Calculations on CdTiBr₆ (R-3) with DFT-LDA yield a theoretical bandgap of 1.10 eV.

With r2SCAN+D3(BJ), we obtain for PtSSe (P3m1) a volume of 19.8 Å3/atom.

Calculations on HfN (P63/mmc) (-2.25% uniaxial strain along [0001]) with r²SCAN (remark: doubtful) yield an avg. Fermi velocity v_F of 5.209 10⁵ m/s.

With HSE, we obtain for Mn₂Fe₅Pd (Imm2) (remark: not the ground state; doubtful: the cells may be in different spin or electronic states, so their differences needn't come from the stated change) a mean density of states in a window of roughly ±0.2 eV centred on E_F of 0.503 states/eV per atom.

Calculations on KGa₆ (Pm-3m) with PET-OMAD-S (machine-learned potential) yield a B_0 of 37 GPa.

With HSEsol, we obtain for HfVSe₃Te (Pm) (AFM, alternating (001) planes) a maximum local spin moment of 1.825 Bohr magnetons.

With rigid-ion Morse (force field), we obtain for Mg₆GeO₈ (Fm-3m) ((001)-plane biaxial strain: +1.6%) a volume of 10.3 Å3/atom.

With SevenNet-l3i5 (machine-learned potential), we obtain for Tl4S5Te (I4/m) a volume of 26.4 Å3/atom.

With HSE, we obtain for Cs₄CrSiBr₁₂ (R-3m) a net magnetization of 0.11 Bohr magnetons per atom.

Calculations on Pt₅Cu₂Ni (R-3m) with r²SCAN yield a mean density of states in a window of roughly ±0.2 eV centred on E_F of 0.887 states/eV per atom, a degree of spin polarisation around E_F of -20.69 % and a maximum local spin moment of 1.063 Bohr magnetons.

With B3PW91, we obtain for CoFCl (P2₁/m) (↑↑↓↓ spin order) a theoretical bandgap of 3.77 eV.

With r²SCAN, we obtain for TiNbAl6 (Cmme) (at 4 GPa) a volume of 15.2 Å3/atom.